Compound, Space group, Case, Method, Result
VKCs2F6, No. 166, -, r2SCAN meta-GGA, magnetic moment 0.2 μB/atom
PbGeS2Se2, -, 2D sheet, DFT-LDA, density of states within about 0.2 eV of the Fermi level 0.258 states/eV per atom